Calculations on SrPt2SnSb in No. 11 with r2SCAN yield an absorption cross section per unit volume of a small sphere in water from 400 to 700 nm of 24 μm²/μm³ and an absorption cross section per unit volume of a small sphere in water from 700 to 1350 nm of 5.0 μm²/μm³.